Calculated properties

When the point defect Pt$_{Co}$ in SrCoRuGe$_2$ in I$\bar{4}$m2, no. 119 (1 in 5) is calculated with GAM, the substitution energy is -1.6 eV.

When Bi substituting for S (site 2 of 3) in HgZn3S4 in Pmn21 (1 in 16) is calculated with DFT (PBEsol), the calculated ε(lowest unoccupied) − ε(highest occupied) is 0.000 eV.

When the neutral point defect Ti$_{Hf}$ in Hf$_2$TiV$_2$Se$_{10}$ in P$\bar{3}$m1, no. 164 (45-atom cell) is calculated with PBEsol+DMFT, the largest persistent d-electron local moment in the paramagnet is 1.153 μ_B and the max. d-shell μ$_{inst}$ is 2.066 μ_B.

We ran WC on Co$_7$Pd$_4$Ni$_5$ in Pmm2, no. 25 and found that its electronic density of states near the Fermi level (within about 0.4 eV) is 1.176 states/eV per atom, its spin polarization ratio near the Fermi energy is -69.60 % and its maximum local spin moment is 1.887 μ_B.

We ran mBEEF on an isolated sheet of NbTe$_3$ in Cmcm, no. 63 (1 layer) and found that its WF is 5.1 eV.

We ran r²SCAN+D3(BJ) on the point defect In$_{Si}$ (5-fold site) in ordered CaZn$_2$Ge$_{0.5}$Si$_{1.5}$ in C222, no. 21 (1 in 9) and found that its electronic density of states near the Fermi level (within about 0.4 eV) is 0.191 states/eV per atom.

When the neutral point defect Va$_{O}$ in RbGeO$_6$I in P312, no. 149 (27-atom cell, from the pure elements) is calculated with DFT (PBEsol), the formation energy is 1.5 eV.

When Al substituting for As (site 2 of 3) in La2Co3CuAs4 in P-4m2 (25% Al) is calculated with HSE06 hybrid DFT, the electronic density of states near the Fermi level (within about 0.4 eV) is 0.269 states/eV per atom, the spin polarization ratio near the Fermi energy is -37.62 %, the total spin moment per cell is 5.63 μ_B and the maximum local spin moment is 1.995 μ_B.

When BeZnS$_2$ in Pmc2$_1$, no. 26 is calculated with DFT-LDA, the harmonic mean of the directional hole effective masses is 0.564 m0.

When the point defect In$_{Si}$ in B2 iron monosilicide (1 in 16) is calculated with PET-MAD-S 1.6 (machine-learned potential), the substitution energy is 2.8 eV.

When a (100) slab of Ga$_4$Al$_2$AsSb$_5$ in C2, no. 5 (6.4 Å film) is calculated with HSE06 hybrid DFT, the calculated VBM–CBM gap is 0.6 eV.

We ran r²SCAN+rVV10 on the point defect Zn$_{Ga}$ (site 2 of 2) in BaGa$_4$O$_7$ in Pmn2$_1$, no. 31 (1 in 16) (remark: doubtful: it includes the strain energy of another functional's geometry) and found that its substitution energy is 3.4 eV.